DFT results

| compound | space group | case | theory | result |
|---|---|---|---|---|
| rhombohedral ordered GaP₀.₈Sb₀.₂ | R3m | pressurized to 4.5 GPa | HISS+SOC | volume per atom 21 Å³/atom |
| trigonal SnPt₂S₄Se₂ | P3m1 | -1.5% uniaxial strain parallel to [11̄00] | HSE06+D3(BJ) | calculated Eg^dir 1.482 eV; strain-induced change in total energy 2.172 meV atom⁻¹; tension-positive uniaxial stress -2.376 GPa |